When ordered In0.6Ga0.4As0.8Sb0.2 (R3m) is calculated with r²SCAN, the lattice constant a is 4.260 Å, the lattice constant c is 52.46 Å, the density is 5.470 g/cm³, the mean distance to the nearest neighbour is 2.558 Å, the shortest distance from In to its first shell of neighbours is 2.622 Å and the longest distance from In to its first shell of neighbours is 2.828 Å.
We ran PBEsol+DMFT on Hf6NiAl2 (P-62m) and found that its largest lasting moment of a d shell in the paramagnet is 0.031 μB, its largest instantaneous moment of a d shell is 1.065 μB and its mass enhancement of the quasiparticles is 1.012.